First-principles data

1. Fe$_2$MoCrTi$_4$ (P4/mmm): AM05 (remark: doubtful: it includes the strain energy of another functional's geometry) formation energy from the elements -0.19 eV atom⁻¹
2. TiZr$_3$S$_8$ (P$\bar{4}$3m): LDA formation energy from the elements -1.54 eV atom⁻¹